{"formula": "Ti2Mn2GaC3", "sg": "P63/mmc", "case": "double counting: fixed, bands: r2scan, kelvin: 600", "xc": "r²SCAN+DMFT at 600 K with a fixed double counting", "magnetic ions' share of the states at the poorer edge of the gap by DMFT, taken as 0 if there is no gap or a wide band sets it [%]": 0.00}
{"formula": "MgBe3O4", "sg": "Pna21", "xc": "HSE06 hybrid DFT", "Young's modulus in HSE06 [GPa]": 296, "shear modulus in HSE06 [GPa]": 119, "bulk modulus in HSE06 [GPa]": 194, "Young's modulus over density [GPa cm³/g]": 96.1}
{"formula": "CrOsO4", "sg": "P2/c", "xc": "r²SCAN+U", "shear modulus [GPa]": 109, "Young's modulus [GPa]": 281}
{"formula": "Y2ZnGeO6", "sg": "Fddd", "xc": "r2SCAN meta-GGA", "formation energy [eV per atom]": -2.81}